DFT results

AgMnSe2 (I-42d, No. 122) was studied in DFT-HSE06 (remark: not the ground state), where its theoretical E_gap equals 0.00 eV.
ZrPtSSe3 (P3m1, No. 156) (ε_biax = +2.25% in the (0001) plane) was studied in r2SCAN+D3(BJ) (remark: without LO-TO splitting), where its ω_max(Γ) equals 303 cm^-1.
OsPd5 (Cmmm, No. 65) was studied in MACE-MPA-0 (machine-learned potential), where its B0 equals 182 GPa.
Within DFT-r2SCAN, BiSbOSe2 (Cmc21) is found to have a mean nearest-neighbour distance of Sb of 2.204 angstrom.
TiRhAs (F-43m) was studied in DFT-r2SCAN, where its unit-cell parameter a equals 5.860 angstrom, its calculated density equals 7.449 g/cm³ and its average nearest-neighbor distance ⟨dNN⟩ equals 2.538 angstrom.
Within DFT-HSE06, TaMo5 (P2/m, No. 10) (uniaxial [100] strain of -1%) is found to have a DOS near EF (about ±0.2 eV) of 0.403 states/eV per atom, a strain energy per atom of 1.677 meV per atom and a σ (uniaxial, tension positive) of -2.893 GPa.
CsHTe (P21/m) was studied in DFT-r2SCAN, where its ΔHf equals -0.68 eV/atom.
Within PET-OMat-S (machine-learned potential), Hg4S3Se (Cm, No. 8) is found to have a volume of 27.9 Å³ per atom.
YNi2SiP (Fmm2, No. 42) was studied in DFT-r2SCAN, where its unit-cell parameter a equals 5.493 angstrom, its cell length b equals 5.506 angstrom, its c lattice constant equals 9.453 angstrom, its calculated density equals 6.165 g/cm³, its average nearest-neighbor distance ⟨dNN⟩ equals 2.417 angstrom and its average distance d_avg from P to the 5 nearest atoms equals 2.291 angstrom.
Ta6CN5 (P-6m2, No. 187) was studied in PET-OMat-S (machine-learned potential), where its GH equals 206.8 GPa, its Hill Young's modulus EH equals 513.3 GPa, its c11 equals 609.9 GPa, its c12 equals 183.3 GPa, its c13 equals 163.1 GPa and its c33 equals 744.6 GPa.
InAl2PAs2 (I-4m2, No. 119) (uniaxial [110] strain of -2%) was studied in DFT-r2SCAN (remark: without LO-TO splitting), where its ω_max(Γ) equals 410 cm^-1.
Within PET-MAD-S 1.6 (machine-learned potential), Al3Zn5P4 (Cm) (remark: doubtful: it relaxed to a cell whose proportions differ from the given one's by over 8%) is found to have a volume of 16.5 Å³ per atom.